Calculated properties

TiNbPtAl in Pmmm, No. 47 / DFT-r2SCAN / L* value 78 / a* coordinate in CIELAB color space 5 / CIE b* 3 / CIELAB chroma C* 6
Cu3Au3Ga in P63/m / DFT-r2SCAN / number of electrons in occupied 3d states per Cu atom 9.8 / occupied Cu 3d band center relative to the Fermi level -2.86 eV / number of electrons in occupied 5d states per Au atom 9.7 / occupied Au 5d band center relative to the Fermi level -4.91 eV / number of electrons in occupied 4s states per Ga atom 1.4 / occupied Ga 4s band center relative to the Fermi level -7.10 eV
ZrAl2B6 in P6/mmm / DFT-r2SCAN / ħω_p (intraband, unscreened) 5.50 eV / minimum principal-axis bare plasma energy ħω_p,min 4.60 eV / solar absorptance α_s (opaque) 46 % / visible light transmittance of a 10 nm film 34 % / width of the energy range where the principal components of Re ε differ in sign 0.00 eV / average interband ε₂ between 800 and 2500 nm 22
Pb3GaCl7 in C2/m, No. 12 / r²SCAN+rVV10 / Pb–Cl nearest-neighbor distance 2.85 Å / Ga–Cl nearest-neighbor distance 2.98 Å